A sheet of Bi2InSbTe6 (space group Pm) (2 layers) was studied in PBE+D3 (remark: doubtful: the gap is so narrow that the bands may be crossed or inverted), where its calculated energy band gap equals 0.12 eV.
The (112̄0) facet of CoAl₂ (space group P3̄m1, No. 164) (6.9 Å thick film) was studied in BLYP, where its density of states within about 0.2 eV of the Fermi energy equals 0.815 states/eV per atom, its spin polarisation in the vicinity of the Fermi level equals -30.80 % and its highest spin magnetic moment among all atomic sites equals 1.177 Bohr magnetons.
Al₂Ga₄P₃As₃ (space group P1, No. 1) was studied in PBEsol, where its hardness (Vickers, empirical estimate) equals 6.926 GPa, its speed of sound (longitudinal, polycrystalline) equals 5.749 km s⁻¹, its transverse wave speed cT in a polycrystalline solid equals 3.305 km s⁻¹ and its Debye temperature (elastic) equals 393.4 K.
The (110) facet of diamond cubic Si (d_slab = 5.8 Å, hydrogen termination) was studied in r2SCAN (remark: doubtful: it includes the strain energy of another functional's geometry), where its E_surf with the bulk solid and H₂ molecules as reference states equals 0.142 J/m2.